First-principles data

DFT (PBEsol) predicts that RbHClF in Cm, #8 has an enthalpy of formation of -1.84 eV per atom.
r2SCAN meta-GGA gives h-BN in P63/mmc a high-frequency relative permittivity of 3.88. When it is measured, the electronic permittivity is 4.95 (hexagonal, in the basal plane, 298 K, pyrolytic, infrared reflectance).
r2SCAN meta-GGA predicts that Be₄ON₂ in Fd3̄m, #227 has an enthalpy of formation of -1.53 eV per atom.
r2SCAN meta-GGA gives strontium lanthanum tantalum oxide (Sr₂LaTaO₆) in P2₁/c, #14 a crystal density of 6.52 g cm⁻³, a decomposition energy (negative if stable) of 5 meV atom⁻¹ and an E_coh per atom of 6.62 eV per atom.
r2SCAN meta-GGA gives wakefieldite (yttrium orthovanadate) (temperature: 300) a κ_L,c(300 K) from DFT (r2SCAN) + phonon BTE of 11.45 W/m-K. Experiment gives it a thermal conductivity of 9.5 W/(m K) (single crystal, along c, undoped, approximate literature average).
r2SCAN with spin-orbit coupling predicts that Zn₅SbTe₃Br in P1, #1 has a bandgap computed using r2SCAN with SOC of 1.46 eV.
DD-RSH-CAM with spin-orbit coupling gives Sr3PbS4 in I4/mmm a theoretical minimum direct energy gap less the fundamental gap with the dielectric-dependent range-separated hybrid DD-RSH-CAM of 0.00 eV.
isotropic Eliashberg theory in r2SCAN predicts that thorium platinum silicide (ThPtSi₃) in I4mm, #107 has a r2SCAN superconducting transition temperature from isotropic Eliashberg theory of 1.8 K.
r2SCAN meta-GGA gives NaOsO₂Cl₂ in Amm2, #38 a minimum plasma energy over polarizations of 0.16 eV, a solar absorptance α_s (flat surface) of 42 % and a visible light transmittance of a film 20 nm thick of 87 %.
r2SCAN meta-GGA gives intermetallic Cu₂Al₃ in P3̄m1, #164 a minimum over directions of the r2SCAN phonon-limited resistivity ρ at room temperature of 6.19 uOhm cm, a r2SCAN electrical resistivity anisotropy ratio (max/min) of 1.23, a r2SCAN electron-phonon resistivity at 77 K in the Ziman approximation of 0.80 uOhm cm, a r2SCAN phonon-limited TCR at room temperature of 0.388 % per K, a Drude mean free time of electrons at room temperature from the r2SCAN functional of 19.3 fs and a r2SCAN plasma frequency of 6.20 eV.
r2SCAN+rVV10 gives MgHf2N3 in P-3m1 a mean atomic volume of 11.2 Å3/atom.
r2SCAN meta-GGA predicts that a (0001)-oriented surface of strontium lanthanum titanium oxide (SrLa₄Ti₄O₁₅) in P321, #150 has an ionization potential (IP) of 5.46 eV.
r2SCAN+rVV10 gives titanium(III) oxide (Ti₂O₃) in P4̄m2, #115 a magnetic moment of 0.00 μB per atom.
r2SCAN meta-GGA predicts that lithium platinum gallium antimonide (Li₈Pt₄GaSb₃) in P4̄3m, #215 has a crystal density of 8.68 g cm⁻³, a decomposition energy (negative if stable) of 33 meV atom⁻¹, an E_coh per atom of 3.58 eV per atom and a total density of states (TDOS) at E_F of 0.33 per eV per atom.
r2SCAN meta-GGA predicts that Tl₂GeAs₂S₆ in P3̄, #147 has a largest principal effective mass of holes of 2.02 m0, a vertical energy spacing from the valence band edge to the next band below of 0.33 eV, a minimum energy separation to the next conduction band for states near the CBM of 1.50 eV and a closest approach in energy of the top valence band to the next lower band around the VBM of 0.13 eV.
DD-r2SCANH with spin-orbit coupling gives Ruddlesden–Popper Cs₂PbI₂Cl₂ a smallest vertical gap relative to the band gap E_g, both from DD-r2SCANH of 0.00 eV.